Calculated properties

RPA@r²SCAN run on Ba2TeS (P4/mmm) finished: ΔH_mix relative to BaTe (Fm-3m) and BaS (Fm-3m) = 95.15 meV/atom